At the a mean-field microkinetic model on RPBE//rev-vdW-DF2 (worse than guessing on published processes) level, thermal ALD of Ir on Ir(211) from IrCp(CO)2, then NH3 (doses: 10 Pa for 2 s then 100 Pa for 10 s, with 5 s purges) (remark: this model missed its lab check; every site acts as a step edge in the model; the precursor already loosens a ligand as it lands; the model has no sink for the precursor's carbon, so any that stays limits growth; near this end, a gap in growth may be false, as a full layer can jam in the model) shows a lowest temperature of the ALD window (scanned from 50 to 400 °C) of 300 °C.

According to a mean-field microkinetic model on r²SCAN+rVV10//rev-vdW-DF2 (worse than guessing on published processes), Rh thermal ALD on Rh(111) with CpRh(cod) as precursor and H$_{2}$O$_{2}$ as co-reactant (doses: 10 Pa for 2 s then 100 Pa for 10 s, with 5 s purges, cod: 1,5-cyclooctadiene) (remark: this model missed its lab check; the model has no sink for the precursor's carbon, so any that stays limits growth; the slab's lower magnetic state isn't used) has a lowest temperature of the ALD window (scanned from 50 to 400 °C) of 275 °C.

At the a mean-field microkinetic model on RPBE//rev-vdW-DF2 (worse than guessing on published processes) level, thermal (plasma-free) ALD of Mo on Mo(110), Mo(CH$_{2}$CHCH$_{2}$)$_{4}$ + O$_{2}$ chemistry (doses: 10 Pa for 2 s then 100 Pa for 10 s, with 5 s purges) (remark: this model missed its lab check; the precursor already loosens a ligand as it lands; the model has no sink for the precursor's carbon, so any that stays limits growth; saturation is unsure, as dense layers rebuild the surface) shows a lowest temperature of the ALD window (scanned from 50 to 400 °C) of 350 °C.

According to a mean-field microkinetic model on r²SCAN+rVV10//rev-vdW-DF2 (worse than guessing on published processes), the RuCp2–O$_{3}$–H$_{2}$ thermal Ru ALD process on Ru(0001) (doses: 10 Pa for 2 s then 100 Pa for 10 s then 100 Pa for 10 s, with 5 s purges) (remark: this model missed its lab check; the model has no sink for the precursor's carbon, so any that stays limits growth) has a lowest temperature of the ALD window (scanned from 50 to 400 °C) of 250 °C.